Simulation summary

According to r2SCAN, Zr3In (Pmma) has a modulus of rigidity of 48 GPa and an elastic modulus (E) of 124 GPa.

At the r2SCAN level, MgTa4C5 (No. 87) shows a modulus of rigidity of 221 GPa and an elastic modulus (E) of 531 GPa.

At the r2SCAN level, LiTa3S6 (No. 182) shows a modulus of rigidity of 37 GPa and an elastic modulus (E) of 90 GPa.

At the r2SCAN+rVV10 level, BaLu2Se4 (No. 62) shows a modulus of rigidity of 34 GPa and an elastic modulus (E) of 86 GPa.

At the r2SCAN level, gamma-TeO2 shows a modulus of rigidity of 29 GPa and an elastic modulus (E) of 65 GPa. When TeO2 (P41212) is measured, the Young's modulus is 45 GPa. When TeO2 (tetragonal, P41212) is measured, the shear modulus is 20.42 GPa (293 K, Hill average from single-crystal constants, ultrasonic pulse).

At the r2SCAN+rVV10 level, CaMgCl4 (No. 88) shows a modulus of rigidity of 10 GPa and an elastic modulus (E) of 29 GPa.

According to r2SCAN, CuAlTe2 (No. 115) has a modulus of rigidity of 27 GPa and an elastic modulus (E) of 70 GPa.

According to r2SCAN, Ca6ZrO8 (Cmc21) has a modulus of rigidity of 58 GPa and an elastic modulus (E) of 144 GPa.

According to r2SCAN+rVV10, NaCa11Sb6 (P4/nmm) has a modulus of rigidity of 26 GPa and an elastic modulus (E) of 63 GPa.

According to r2SCAN, Cs2S2 (No. 71) has a modulus of rigidity of 4 GPa and an elastic modulus (E) of 10 GPa.

At the PBEsol level, WRe4C3 (No. 187) shows a modulus of rigidity of 286 GPa and an elastic modulus (E) of 701 GPa.

According to r2SCAN, W3ReSi8 (Cmmm) has a modulus of rigidity of 189 GPa and an elastic modulus (E) of 448 GPa.

According to r2SCAN, ScZrN2 (No. 123) has a modulus of rigidity of 179 GPa and an elastic modulus (E) of 431 GPa.

According to r2SCAN+rVV10, kesterite-type Cu2ZnGeSe4 has a modulus of rigidity of 30 GPa and an elastic modulus (E) of 80 GPa.

At the r2SCAN level, YMgSn (No. 139) shows a modulus of rigidity of 42 GPa and an elastic modulus (E) of 103 GPa.

According to r2SCAN, Mg2TiGeO6 (No. 146) has a modulus of rigidity of 97 GPa and an elastic modulus (E) of 247 GPa.

At the r2SCAN level, CaMg4Se5 (No. 87) shows a modulus of rigidity of 42 GPa and an elastic modulus (E) of 103 GPa.

At the r2SCAN+rVV10 level, Ca3CdO4 (No. 65) shows a modulus of rigidity of 73 GPa and an elastic modulus (E) of 185 GPa.

According to r2SCAN+rVV10, K2SnO3 (Pnma) has a modulus of rigidity of 25 GPa and an elastic modulus (E) of 66 GPa.

At the r2SCAN+rVV10 level, Na4P2S6 (No. 12) shows a modulus of rigidity of 15 GPa and an elastic modulus (E) of 38 GPa.

According to PBEsol, eulytite-type Bi4Ge3O12 has a modulus of rigidity of 43 GPa and an elastic modulus (E) of 103 GPa.

According to r2SCAN, BaTiO3 (No. 194) has a modulus of rigidity of 72 GPa and an elastic modulus (E) of 183 GPa. Experimentally, BaTiO3 (P4mm) has a shear modulus of 38 GPa (ceramic, 298 K, about 99% dense, ultrasonic) and a Young's modulus of 110 GPa (298 K, poled ceramic).

According to r2SCAN+rVV10, La4Se (P4/nmm) has a modulus of rigidity of 25 GPa and an elastic modulus (E) of 62 GPa.

At the r2SCAN level, Nb11MnSi24 (C222) shows a modulus of rigidity of 145 GPa and an elastic modulus (E) of 342 GPa.